Simulation summary

Q: What does r²SCAN give for CaHfN$_{2}$ in R$\bar{3}$m, #166?
A: The calculated band gap is 0.00 eV.